r2SCAN+rVV10 gives the band of the C-O stretch of CO bonded to Ru (the higher in wavenumber of 2 such; one mode per cell) at the reacting site after the step Ru(chd)(CO)3 → Ru(chd)(CO)2* + CO (chd = 1,3-cyclohexadiene) on α-cristobalite SiO2(101) surface with 4.9 single silanol groups per nm² (1.6 nm² supercell) (remark: not checked against measurements; the product may have lower forms) an IIR per cell (E ⊥ surface) of 90 km/mol.
RPBE on r2SCAN geometries predicts that an extra Pt atom in amorphous Ti37Al27C36 (relaxed from the largest voids, mean over sites) (remark: the same calculation in r2SCAN missed its lab check; a learned potential made the glass; an estimate, as the glass settled further at some sites; single hops understate the barrier to diffusion) has a saddle-point solution energy of the lowest-barrier hop vs. bulk Pt of -0.66 eV.